Calculated properties

At the r²SCAN ΔSCF on r²SCAN+rVV10 geometries level, a surface In atom (bonded to 5 O, and to Cl of the adsorbate; 1.1 Å below the adsorbate-free surface's top heavy atom; one of 3 alike) beside reacted ZrCl4 (split into Cl3Zr (on In and O) and Cl (on In)) on bare bixbyite In2O3(111) (coverage 0.56 per nm²) (remark: its lab check passed, but had no case like this; its calibration, in a metal, may not carry over; other products may be lower) shows a core-level In 3d5/2 binding energy (from the vacuum level of the adsorbate-free surface, calibrated to one measured line) of 449.84 eV.